Calculated properties

Task: estimate the HSE06 result for substitutional Zn in cubic diamond (C) (charge 0, spin 1, about C2v symmetry, nucleus: C with 4 C at 1.53 to 1.55 Å, 2.34 Å from the atom with the most spin, mean of 6 alike).
Answer: smallest-magnitude principal value of the ¹³C hyperfine tensor 10.7 MHz, intermediate-magnitude principal value of the ¹³C hyperfine tensor 10.9 MHz, principal ¹³C hyperfine coupling constant of largest magnitude 18.8 MHz and core-polarization contribution to the ¹³C isotropic hyperfine coupling constant -2.56 MHz

Q: What does HSE06 give for interstitial Ta in 4H-SiC (P63mc) (4H polytype, charge +2, spin 1/2, about Cs symmetry, nucleus: C with 4 Si at 1.88 to 1.89 Å, 4.61 Å from the atom with the most spin, mean of 2 alike)?
A: The smallest-magnitude principal value of the ¹³C hyperfine tensor is 6.60 MHz, the intermediate-magnitude principal value of the ¹³C hyperfine tensor is 6.76 MHz, the principal ¹³C hyperfine coupling constant of largest magnitude is 8.79 MHz and the core-polarization contribution to the ¹³C isotropic hyperfine coupling constant is -0.48 MHz.